WSSe/molybdenum sulfide selenide vdW heterojunction by r2SCAN+rVV10 with HSE06 band edges (remark: this method failed a lab check: barrier for holes) -> valence-band offset (MoSeS minus WSSe) -1.039 eV